Simulation summary

Crystal & Case & Functional & Remark & Result \\
\hline
M-phase (P21/c) Hf0.5Zr0.5O2 (111) film with 6 layers of metal ions and vacuum on both sides & Hf and Zr in alternate planes, bare, doped with 1 Ge for Hf per 49 Å² cell, dopants in the middle layers & r2SCAN on r2SCAN+rVV10 geometries & not checked against measurements & Ge solution energy with rutile GeO2 as reactant and monoclinic HfO2 as product 1.102 eV per Ge; magnitude of the dopant-induced change in the vacuum potential step across the slab 0.21 eV \\
slab model of the tetragonal ZrO2 (101) surface (P42/nmc, free-standing, 6 cation layers) & indexed on a 3.6 × 3.6 × 5.2 Å cell, with 2 H2O taken up on each face, doped with 1 Ge for Zr per 45 Å² cell, dopants in the second cation layer & one-shot HSE06 on r2SCAN+rVV10 orbitals and geometries & not checked against measurements & Ge solution energy with rutile GeO2 as reactant and monoclinic ZrO2 as product -0.029 eV per Ge \\
a free-standing (110) film of 6 cation layers cut from rutile (P42/mnm) SnO2 & 2×1 cell, bare, doped with 1 Ge for Sn per 43 Å² cell, dopants in the second cation layer & PBEsol on r2SCAN+rVV10 geometries & not checked against measurements & solution energy (taking up rutile GeO2 and giving off rutile SnO2) 0.393 eV per Ge; ΔE_vac(doped) − ΔE_vac(undoped) with ΔE_vac taken as dopant-side face minus far face 0.07 eV \\